transition-state theory on ωB97M-V//r2SCAN+rVV10 gives the etch step SF4(g) → 2 F (each on 1 In) + SF2 (on 1 P) (SF4 breaking its S-F bond) on clean InP(110) (lateral cell area of 1.47 nm²) (remark: not checked against measurements; the saddle may be that of another motion) a log10 of the rate of crossing the barrier in s⁻¹ (from the gas at 1 Torr, per free site, 250 °C) of 4.3, a log10 of the rate of crossing the barrier in s⁻¹ (from the gas at 1 Torr, per free site, 600 °C) of 3.1, a log10 of the rate constant of crossing the barrier in s⁻¹ (from the start of the path, 25 °C) of 9.7, a log10 of the rate constant of crossing the barrier in s⁻¹ (from the start of the path, 250 °C) of 10.8 and a log10 of the rate constant of crossing the barrier in s⁻¹ (from the start of the path, 600 °C) of 11.4.

transition-state theory on HSE06-D3(BJ)//r2SCAN+rVV10 predicts that the etch step (*Si)3SiBr + HCl(g) → (*Si)2SiBrCl + *SiH (HCl breaking the Si-Si back bond) on slab of Si(111) whose top-layer atoms are each capped with one Br (periodic slab with a lateral area of 1.15 nm²) (remark: r2SCAN+rVV10 missed its lab check on barriers) has a log10 of the rate of crossing the barrier in s⁻¹ (from the gas at 1 Torr, per free site, 25 °C) of -56.9, a log10 of the rate of crossing the barrier in s⁻¹ (from the gas at 1 Torr, per free site, 250 °C) of -31.6, a log10 of the rate of crossing the barrier in s⁻¹ (from the gas at 1 Torr, per free site, 600 °C) of -18.0, a log10 of the rate constant of crossing the barrier in s⁻¹ (from the adsorbed state, 25 °C) of -51.2 and a log10 of the rate constant of crossing the barrier in s⁻¹ (from the adsorbed state, 250 °C) of -24.9.

transition-state theory on r2SCAN+rVV10 predicts that the ligand transfer F* + SiBr4 → Br* + SiFBr3, which hands Br to a top Al atom (originally bonded to 4 F and 2 O) on AlOF in amorphous form (lateral cell area of 1.39 nm²) (remark: this method missed its lab check on barriers; a lower path may exist; one site of one small amorphous model; the barrier may be largely the molecule's release from another site; the starting site has a lower form) has a log10 of the rate of crossing the barrier in s⁻¹ (from the gas at 1 Torr, per free site, 150 °C) of -8.9, a log10 of the rate of crossing the barrier in s⁻¹ (from the gas at 1 Torr, per free site, 250 °C) of -7.2, a log10 of the rate of crossing the barrier in s⁻¹ (from the gas at 1 Torr, per free site, 350 °C) of -6.1, a log10 of the rate constant of crossing the barrier in s⁻¹ (from the adsorbed state, 150 °C) of -3.9, a log10 of the rate constant of crossing the barrier in s⁻¹ (from the adsorbed state, 250 °C) of -0.9 and a log10 of the rate constant of crossing the barrier in s⁻¹ (from the adsorbed state, 350 °C) of 1.1.

transition-state theory on HSE06-D3(BJ)//r2SCAN+rVV10 gives the reaction Ga(CH3)3(g) → Ga(CH3)2* + CH3* (dissociative adsorption) at the two atoms of one dimer (bare As and bare As) on clean β2(2×4) reconstruction of InAs(001) (for a top dimer in a 2.96 nm² periodic cell) (remark: r2SCAN+rVV10 missed its lab check on barriers) a log10 of the rate of crossing the barrier in s⁻¹ (from the gas at 1 Torr, per free site, 400 °C) of -3.3, a log10 of the rate of crossing the barrier in s⁻¹ (from the gas at 1 Torr, per free site, 550 °C) of -2.5, a log10 of the rate of crossing the barrier in s⁻¹ (from the gas at 1 Torr, per free site, 700 °C) of -1.9, a log10 of the rate constant of crossing the barrier in s⁻¹ (from the adsorbed state, 400 °C) of 3.2, a log10 of the rate constant of crossing the barrier in s⁻¹ (from the adsorbed state, 550 °C) of 5.0 and a log10 of the rate constant of crossing the barrier in s⁻¹ (from the adsorbed state, 700 °C) of 6.3.

transition-state theory on rev-vdW-DF2//r2SCAN+rVV10 gives the etch step (*N)(*O)2Si(NH2) + HF(g) → (*O)2SiF(NH2) + *NH (HF breaking the Si-N back bond) on NH<sub>2</sub>/OH/NH-terminated a-Si<sub>2</sub>N<sub>2</sub>O (1.7, 3.4 and 3.4 groups/nm², respectively) (cleavage of the 1.72 Å bond of the Si initially coordinated by O at 1.63 and 1.64 Å and N at 1.71 and 1.72 Å, cell area 1.18 nm²) (remark: r2SCAN+rVV10 missed its lab check on barriers; a lower path may exist; its edge-sharing tetrahedra may be unusually reactive; one patch of a glass that a learned potential made; one site of one small amorphous model; the surface is metastable, as it has a lower form) a log10 of the rate of crossing the barrier in s⁻¹ (from the gas at 1 Torr, per free site, 250 °C) of -1.5, a log10 of the rate of crossing the barrier in s⁻¹ (from the gas at 1 Torr, per free site, 600 °C) of 0.1, a log10 of the rate constant of crossing the barrier in s⁻¹ (from the adsorbed state, 25 °C) of -8.7, a log10 of the rate constant of crossing the barrier in s⁻¹ (from the adsorbed state, 250 °C) of 0.6 and a log10 of the rate constant of crossing the barrier in s⁻¹ (from the adsorbed state, 600 °C) of 5.6.

transition-state theory on HSE06-D3(BJ)//r2SCAN+rVV10 predicts that the etch step *AsH + HBr(g) → Br (on 1 In) + *AsH-H (HBr splitting its H-Br bond; once the site has reacted with 1 HBr) on clean In<sub>0.5</sub>Ga<sub>0.5</sub>As(110) surface (periodic slab with a lateral area of 1.46 nm²) (remark: not checked against measurements; a barrierless path may exist; a lower path may exist; the alloy is an ordered stand-in) has a log10 of the rate of crossing the barrier in s⁻¹ (from the gas at 1 Torr, per free site, 250 °C) of 2.1, a log10 of the rate of crossing the barrier in s⁻¹ (from the gas at 1 Torr, per free site, 600 °C) of 2.7, a log10 of the rate constant of crossing the barrier in s⁻¹ (from the adsorbed state, 25 °C) of -1.1, a log10 of the rate constant of crossing the barrier in s⁻¹ (from the adsorbed state, 250 °C) of 5.1 and a log10 of the rate constant of crossing the barrier in s⁻¹ (from the adsorbed state, 600 °C) of 8.4.

transition-state theory on r2SCAN+rVV10 predicts that the etch step (*Ge)SiH2(OH) + HCl(g) → *GeH + SiH2Cl(OH)(g) (HCl breaking the last Si-Ge back bond) on Ge(111), with one H on each top Ge atom (1.25 nm² cell) (remark: this method missed its lab check on barriers) has a log10 of the rate of crossing the barrier in s⁻¹ (from the gas at 1 Torr, per free site, 25 °C) of -14.0, a log10 of the rate of crossing the barrier in s⁻¹ (from the gas at 1 Torr, per free site, 250 °C) of -7.0, a log10 of the rate of crossing the barrier in s⁻¹ (from the gas at 1 Torr, per free site, 600 °C) of -3.1, a log10 of the rate constant of crossing the barrier in s⁻¹ (from the adsorbed state, 25 °C) of -8.6, a log10 of the rate constant of crossing the barrier in s⁻¹ (from the adsorbed state, 250 °C) of 0.3 and a log10 of the rate constant of crossing the barrier in s⁻¹ (from the adsorbed state, 600 °C) of 5.0.

transition-state theory on r2SCAN+rVV10 gives the reaction (O)2AlMe* + H2O → (O)2Al(OH)* + CH4 (co-reactant's ligand exchange; following O-H* + AlMe3 → O-AlMe2* + CH4 and then O-H* + O-AlMe2* → (O)2AlMe* + CH4; the grafted Al is bonded to two O and one OH of the surface) on hydroxylated α-Al<sub>2</sub>O<sub>3</sub> substrate, (0001) face, bridging OH site density 15.3 nm⁻² (1.37 nm² slab cell) (remark: this method missed its lab check on barriers) a log10 of the rate of crossing the barrier in s⁻¹ (from the gas at 1 Torr, per free site, 100 °C) of -3.8, a log10 of the rate of crossing the barrier in s⁻¹ (from the gas at 1 Torr, per free site, 200 °C) of -2.6, a log10 of the rate of crossing the barrier in s⁻¹ (from the gas at 1 Torr, per free site, 300 °C) of -1.9, a log10 of the rate of crossing the barrier in s⁻¹ (from the gas at 1 Torr, per free site, 400 °C) of -1.3, a log10 of the rate constant of crossing the barrier in s⁻¹ (from the adsorbed state, 100 °C) of -1.8 and a log10 of the rate constant of crossing the barrier in s⁻¹ (from the adsorbed state, 200 °C) of 1.1.

transition-state theory on HSE06-D3(BJ)//r2SCAN+rVV10 gives the etch step CF3I(g) → CF3 (on 1 S) + I (on 1 Zn) (CF3I breaking its C-I bond) on bare zinc-blende ZnS(110) (lateral cell area of 1.22 nm²) (remark: not checked against measurements) a log10 of the rate of crossing the barrier in s⁻¹ (from the gas at 1 Torr, per free site, 25 °C) of -25.4, a log10 of the rate of crossing the barrier in s⁻¹ (from the gas at 1 Torr, per free site, 250 °C) of -13.8, a log10 of the rate of crossing the barrier in s⁻¹ (from the gas at 1 Torr, per free site, 600 °C) of -7.5, a log10 of the rate constant of crossing the barrier in s⁻¹ (from the adsorbed state, 25 °C) of -24.5, a log10 of the rate constant of crossing the barrier in s⁻¹ (from the adsorbed state, 250 °C) of -8.6 and a log10 of the rate constant of crossing the barrier in s⁻¹ (from the adsorbed state, 600 °C) of -0.1.

transition-state theory on RPBE//r2SCAN+rVV10 predicts that the ligand transfer F* + SiHCl(CH3)2 → Cl* + SiHF(CH3)2, which hands Cl to a top Cd atom (originally bonded to 7 F) on CdF2(111) (1.50 nm² cell) (remark: r2SCAN+rVV10 missed its lab check on barriers; this method's largest rise lies between other states) has a log10 of the rate of crossing the barrier in s⁻¹ (from the gas at 1 Torr, per free site, 150 °C) of -9.8, a log10 of the rate of crossing the barrier in s⁻¹ (from the gas at 1 Torr, per free site, 250 °C) of -7.8 and a log10 of the rate of crossing the barrier in s⁻¹ (from the gas at 1 Torr, per free site, 350 °C) of -6.4.

transition-state theory on RPBE//r2SCAN+rVV10 gives the etch step (*GeH)(*Si)2SiH + Cl2(g) → (*Si)2SiHCl + *GeHCl (Cl2 breaking the Si-Ge dimer bond) on Si<sub>0.5</sub>Ge<sub>0.5</sub>(100)-2×1 with one H saturating the dangling bond of each dimer atom (initial d(Si–H) = 1.49 Å, d(Si–Si) = 2.35 and 2.36 Å, d(Si–Ge) = 2.46 Å at the reacting Si, 2.46 Å bond cleaved, 1.22 nm² supercell) (remark: r2SCAN+rVV10 missed its lab check on barriers; a lower path may exist; for an etchant aimed at that atom, though a free one may go elsewhere; one random arrangement of the alloy) a log10 of the rate of crossing the barrier in s⁻¹ (from the gas at 1 Torr, per free site, 25 °C) of -5.8, a log10 of the rate of crossing the barrier in s⁻¹ (from the gas at 1 Torr, per free site, 250 °C) of -2.0 and a log10 of the rate of crossing the barrier in s⁻¹ (from the gas at 1 Torr, per free site, 600 °C) of 0.2.

transition-state theory on RPBE//r2SCAN+rVV10 gives the ligand transfer Cl* + CH3COOH → CH3COO* + HCl, which hands CH3COO to a top Mg atom (originally bonded to 5 Cl) on MgCl<sub>2</sub> (10-14) (lateral cell area of 1.56 nm²) (remark: r2SCAN+rVV10 missed its lab check on barriers) a log10 of the rate of crossing the barrier in s⁻¹ (from the gas at 1 Torr, per free site, 150 °C) of -3.2, a log10 of the rate of crossing the barrier in s⁻¹ (from the gas at 1 Torr, per free site, 250 °C) of -2.4, a log10 of the rate of crossing the barrier in s⁻¹ (from the gas at 1 Torr, per free site, 350 °C) of -1.9, a log10 of the rate constant of crossing the barrier in s⁻¹ (from the adsorbed state, 150 °C) of 2.6, a log10 of the rate constant of crossing the barrier in s⁻¹ (from the adsorbed state, 250 °C) of 4.6 and a log10 of the rate constant of crossing the barrier in s⁻¹ (from the adsorbed state, 350 °C) of 5.9.

transition-state theory on HSE06-D3(BJ)//r2SCAN+rVV10 with a CCSD(T) cluster correction gives the etch step (*O)3SiCl + Cl2(g) → (*O)2SiCl2 + *OCl (Cl2 breaking the Si-O back bond) on α-cristobalite SiO<sub>2</sub>(101) with a surface Cl concentration of 4.9 × 10¹⁴ atoms/cm² (periodic slab with a lateral area of 1.63 nm²) (remark: r2SCAN+rVV10 missed its lab check on barriers; a lower path may exist) a log10 of the rate of crossing the barrier in s⁻¹ (from the gas at 1 Torr, per free site, 25 °C) of -56.1, a log10 of the rate of crossing the barrier in s⁻¹ (from the gas at 1 Torr, per free site, 250 °C) of -31.3, a log10 of the rate of crossing the barrier in s⁻¹ (from the gas at 1 Torr, per free site, 600 °C) of -17.9, a log10 of the rate constant of crossing the barrier in s⁻¹ (from the adsorbed state, 25 °C) of -50.4, a log10 of the rate constant of crossing the barrier in s⁻¹ (from the adsorbed state, 250 °C) of -24.0 and a log10 of the rate constant of crossing the barrier in s⁻¹ (from the adsorbed state, 600 °C) of -9.9.

transition-state theory on HSE06-D3(BJ)//r2SCAN+rVV10 with a ωB97M-V cluster correction gives the etch step (*N)2SiF2 + H2O(g) → (*N)SiF2(OH) + *NH (H2O breaking the Si-N back bond; once the site has reacted with 1 HF) on β-phase Si<sub>3</sub>N<sub>4</sub> (10-10) surface functionalized with NH<sub>2</sub> at 4.5 groups/nm² and NH at 4.5 groups/nm² (periodic slab with a lateral area of 1.32 nm²) (remark: r2SCAN+rVV10 missed its lab check on barriers; a lower path may exist) a log10 of the rate of crossing the barrier in s⁻¹ (from the gas at 1 Torr, per free site, 250 °C) of -12.1, a log10 of the rate of crossing the barrier in s⁻¹ (from the gas at 1 Torr, per free site, 600 °C) of -6.5, a log10 of the rate constant of crossing the barrier in s⁻¹ (from the adsorbed state, 25 °C) of -22.9, a log10 of the rate constant of crossing the barrier in s⁻¹ (from the adsorbed state, 250 °C) of -8.1 and a log10 of the rate constant of crossing the barrier in s⁻¹ (from the adsorbed state, 600 °C) of -0.2.

transition-state theory on RPBE//r2SCAN+rVV10 gives the ligand transfer F* + SiF3Cl → Cl* + SiF4, which hands Cl to a top Ga atom (originally bonded to 3 F and 2 O) on surface-fluorinated β-Ga<sub>2</sub>O<sub>3</sub>(010), 11.6 F nm⁻² (lateral cell area of 1.37 nm²) (remark: r2SCAN+rVV10 missed its lab check on barriers; the barrier may be largely the molecule's release from another site; the surface is metastable, as it has a lower form) a log10 of the rate of crossing the barrier in s⁻¹ (from the gas at 1 Torr, per free site, 150 °C) of -12.3, a log10 of the rate of crossing the barrier in s⁻¹ (from the gas at 1 Torr, per free site, 250 °C) of -10.0 and a log10 of the rate of crossing the barrier in s⁻¹ (from the gas at 1 Torr, per free site, 350 °C) of -8.4.

transition-state theory on HSE06-D3(BJ)//r2SCAN+rVV10 with a CCSD(T) cluster correction gives the etch step (*C)3CH + HF(g) → (*C)2CHF + *CH (HF breaking the C-C back bond) on H-saturated diamond(111) with every topmost C atom capped by one H (periodic slab with a lateral area of 0.88 nm²) (remark: r2SCAN+rVV10 missed its lab check on barriers) a log10 of the rate of crossing the barrier in s⁻¹ (from the gas at 1 Torr, per free site, 25 °C) of -97.2, a log10 of the rate of crossing the barrier in s⁻¹ (from the gas at 1 Torr, per free site, 250 °C) of -54.3 and a log10 of the rate of crossing the barrier in s⁻¹ (from the gas at 1 Torr, per free site, 600 °C) of -31.4.